Simulation summary

Task: estimate the r2SCAN+rVV10 result for a ScNiCu(100) slab [Cmcm] (3.9 Å thick).
Answer: surface energy 1.96 J/m2

Task: estimate the BEEF-vdW result for the (010) surface of BaCu2Te2 [Pnma] (8.8 Å film) (remark: doubtful: it includes the strain energy of another functional's geometry).
Answer: surface energy 0.41 J/m2

Q: What does LDA give for an Y$_3$Sc$_7$(010) slab [C2/m] (4.7 Å thick) (remark: doubtful: it includes the strain energy of another functional's geometry)?
A: The surface energy is 1.15 J/m2.

Task: estimate the PBEsol result for a Zr$_2$Ge(100) slab [I4/mmm] (5.8 Å thick).
Answer: surface energy 1.99 J/m2

Task: estimate the PET-OMat-S (machine-learned potential) result for a Sc$_3$ZnGa$_3$Ge$_2$(10$\bar{1}$0) slab [P$\bar{6}$2m] (11.8 Å thick).
Answer: surface energy 0.89 J/m2

Q: What does r2SCAN give for the (11-20) surface of NiAgCu2 [R3m] (6.6 Å film)?
A: The surface energy is 1.45 J/m2.

Q: What does r2SCAN give for a Ca$_2$Rh(101) slab [I4/mcm] (11.5 Å thick)?
A: The surface energy is 0.74 J/m2.

Task: estimate the PET-OMAD-S (machine-learned potential) result for a Cd$_4$ZnSTe$_4$(11$\bar{2}$0) slab [R3m] (8.9 Å thick).
Answer: surface energy 0.23 J/m2

Q: What does r2SCAN+D3(BJ) give for the (001) surface of FrVTe2 [C2/c] (8.5 Å film) (remark: doubtful: it includes the strain energy of another functional's geometry)?
A: The surface energy is 0.45 J/m2.

Q: What does PBEsol give for the (001) surface of MgV5Ru6 [Immm] (18.9 Å film)?
A: The surface energy is 2.94 J/m2.

Task: estimate the GAM result for the (110) surface of AgInSn [F-43m] (7.0 Å film) (remark: doubtful: it includes the strain energy of another functional's geometry).
Answer: surface energy 0.32 J/m2

Task: estimate the PET-OMAD-S (machine-learned potential) result for a Ru$_5$Pt(11$\bar{2}$0) slab [P$\bar{6}$m2] (4.1 Å thick).
Answer: surface energy 3.23 J/m2

Q: What does HSE06 give for a PtAu(100) slab [Cmmm] (8.3 Å thick) (remark: doubtful: it includes the strain energy of another functional's geometry)?
A: The surface energy is 1.80 J/m2.

Task: estimate the PBEsol result for a CrB-type NbB(100) slab (6.6 Å thick).
Answer: surface energy 4.15 J/m2

Task: estimate the PBEsol result for a Ti$_2$FeIn(110) slab [P4/mmm] (4.1 Å thick).
Answer: surface energy 1.67 J/m2

Q: What does HSE06 give for a VMoTaO$_6$(001) slab [P$\bar{4}$2$_1$m] (17.1 Å thick) (remark: doubtful: it includes the strain energy of another functional's geometry)?
A: The surface energy is 2.21 J/m2.

Task: estimate the MACE-MPA-0 (machine-learned potential) result for a L12 MnPd$_3$(111) slab (8.9 Å thick).
Answer: surface energy 1.39 J/m2

Q: What does r2SCAN+D3(BJ) give for a Lu$_2$O$_3$(10$\bar{1}$1) slab [R$\bar{3}$c] (9.2 Å thick)?
A: The surface energy is 2.17 J/m2.

Q: What does PET-OMat-S (machine-learned potential) give for the (10-10) surface of Nb4V2Mo3 [P-3m1] (11.6 Å film)?
A: The surface energy is 2.49 J/m2.

Q: What does PBEsol give for an ordered Sr$_{0.5}$Ca$_{1.5}$Ge(110) slab [Pmc2$_1$] (4.3 Å thick)?
A: The surface energy is 0.76 J/m2.

Task: estimate the PBEsol result for a PtNi$_2$B(010) slab [Cmcm] (8.3 Å thick).
Answer: surface energy 2.14 J/m2

Task: estimate the HSE06 result for a MgLa$_2$NbO$_6$(11$\bar{2}$0) slab [R$\bar{3}$] (5.7 Å thick) (remark: doubtful: it includes the strain energy of another functional's geometry).
Answer: surface energy 0.92 J/m2

Task: estimate the N12 result for a cotunnite-type MnF$_2$(001) slab (10.3 Å thick) (remark: not the ground state; doubtful: it includes the strain energy of another functional's geometry).
Answer: surface energy 0.05 J/m2

Q: What does PBEsol give for the (11-20) surface of VW2CN2 [P-6m2] (7.1 Å film)?
A: The surface energy is 3.44 J/m2.